First-principles data

compound, symmetry, method, remark, mixing enthalpy with respect to Fm-3m K2LiAlH6 and Fm-3m Cs2LiAlH6 [meV per atom]
CsKLiAlH6, No. 216, r2SCAN, doubtful: the cell and its end members may not have kept one structure, 20.02